r2SCAN+SOC run on TiHf4AlC2 (P-6m2) finished: mean atomic volume = 16.6 A^3/atom